Ti₂Ni₄ZnAl (P-3m1) (-3.6% [1-100] uniaxial strain, lateral dimensions fixed) was studied in PBEsol, where its mean density of states in a window of roughly ±0.2 eV centred on EF equals 0.758 states/eV per atom, its strain energy equals 14.80 meV atom⁻¹ and its tension-positive uniaxial stress equals -10.71 GPa.
B2 TaMo was studied in PBEsol, where its mean density of states in a window of roughly ±0.2 eV centred on EF equals 0.593 states/eV per atom and its mean carrier speed at the Fermi energy equals 8.002 10⁵ m/s.